{"compound": "Mn2Hg5", "space_group": "P4/mbm", "method": "r2SCAN meta-GGA", "field gradient Vzz (Mn) [×10²¹ V/m²]": -2.17, "field gradient's asymmetry (Mn)": 0.36, "quadrupole coupling size (Mn) [MHz]": 17.3, "highest NQR line (Mn) [MHz]": 5.06}
{"compound": "MgMnInS4", "space_group": "Imma", "method": "r2SCAN meta-GGA", "magnetisation [T]": 0.32, "spin polarisation at Fermi level [%]": 100}